half-Heusler BiCaAu; PBEsol+SOC; near-Fermi-level density of states (DOS, window half-width ≈ 0.2 eV) 0.110 states/eV per atom
V2AlC (R3m); BEEF-vdW; near-Fermi-level density of states (DOS, window half-width ≈ 0.2 eV) 0.562 states/eV per atom; average electron speed at the Fermi level 3.073 10⁵ m/s; direction-averaged Drude plasma frequency 3.953 eV; Drude plasma frequency for light polarized in the basal plane 4.608 eV; free-carrier plasma energy in the c direction 2.098 eV; directionally averaged resistivity–mean free path product 11.66 10⁻¹⁶ Ω m²
monoclinic RuMo$_{3}$CN$_{3}$ (Pm, No. 6); DFT-PBEsol; near-Fermi-level density of states (DOS, window half-width ≈ 0.2 eV) 0.387 states/eV per atom
tetragonal Pd$_{5}$TiSi$_{4}$ (P4/mmm, No. 123); DFT-PBEsol; near-Fermi-level density of states (DOS, window half-width ≈ 0.2 eV) 0.560 states/eV per atom; spin polarization near E$_{F}$ 3.32 %; largest atomic spin magnetic moment 0.560 Bohr magnetons
trigonal Al$_{3}$NiRu$_{2}$ (P-3m1, No. 164), at 7.5 GPa; DFT-HSE06; near-Fermi-level density of states (DOS, window half-width ≈ 0.2 eV) 0.175 states/eV per atom
trigonal SnGeSi (P-3m1, No. 164), +4.5% biaxial strain in the (0001) plane; DFT (LDA); near-Fermi-level density of states (DOS, window half-width ≈ 0.2 eV) 0.080 states/eV per atom
Ti2MoAl5 (Pmm2); rev-vdW-DF2; near-Fermi-level density of states (DOS, window half-width ≈ 0.2 eV) 0.590 states/eV per atom
Ti2Zn3Ga (Pmm2), on the lattice of Zr2Zn3Ga; DFT-r2SCAN; near-Fermi-level density of states (DOS, window half-width ≈ 0.2 eV) 0.649 states/eV per atom; direction-averaged Drude plasma frequency 3.110 eV; directionally averaged resistivity–mean free path product 16.62 10⁻¹⁶ Ω m²
tetragonal AuV (P4/mmm, No. 123), on the lattice of VPt; DFT-PBEsol; near-Fermi-level density of states (DOS, window half-width ≈ 0.2 eV) 1.225 states/eV per atom; average electron speed at the Fermi level 3.495 10⁵ m/s; direction-averaged Drude plasma frequency 6.097 eV; Drude plasma frequency for light polarized in the basal plane 6.471 eV; free-carrier plasma energy in the c direction 5.271 eV; directionally averaged resistivity–mean free path product 5.582 10⁻¹⁶ Ω m²
tetragonal PtTa (P4/nmm, No. 129), -3% biaxial strain in the (100) plane; WC; near-Fermi-level density of states (DOS, window half-width ≈ 0.2 eV) 0.513 states/eV per atom; average electron speed at the Fermi level 5.209 10⁵ m/s
hexagonal RuMoGe (P-6m2, No. 187); DFT (LDA); near-Fermi-level density of states (DOS, window half-width ≈ 0.2 eV) 0.359 states/eV per atom; average electron speed at the Fermi level 5.350 10⁵ m/s
Mo2Ru3Ag3 (Amm2); BLYP; near-Fermi-level density of states (DOS, window half-width ≈ 0.2 eV) 0.683 states/eV per atom